When PtAlSi [F-43m] is calculated with GGA-PBEsol, the mean atomic volume is 16.2 A^3/atom.

We ran r²SCAN on a (0001)-oriented surface of lithium silver scandium oxide (LiAgSc2O4) [No. 164] (against: InP) and found that its ionisation energy I at the semilocal level is 3.89 eV and its electron affinity (semilocal DFT) is 0.70 eV.

When cadmium aluminum sulfide (Cd2Al2S5) [No. 164] is calculated with r²SCAN, the density is 3.75 g/cm³, the decomposition energy ΔE_d (compound minus competing phases) is 92 meV atom⁻¹ and the E_coh is 3.67 eV atom⁻¹.

We ran r²SCAN on lutetium indium oxide (LuIn3O6) [No. 146] and found that its K_0 is 172 GPa.